Compound  Space group  System  Method  c-axis lattice thermal conductivity at 900 K from the Boltzmann transport equation with r2SCAN [W/(m K)]
Ca2GeSiN4  Pc, monoclinic  temperature: 900  r²SCAN  5.32